Calculated properties

Task: estimate the r2SCAN result for Sr3(BO3)2 (space group R-3c).
Answer: net moment 0.0 μB/atom

Task: estimate the r2SCAN result for TlFeSe2 (space group I-42d).
Answer: net moment 0.0 μB/atom

Q: What does r2SCAN give for monoclinic TaKOCl$_3$ (space group P2/m, No. 10)?
A: The net moment is 0.0 μB/atom.

Q: What does r2SCAN+rVV10 give for LuCo3B2 (space group P6/mmm)?
A: The net moment is 0.0 μB/atom.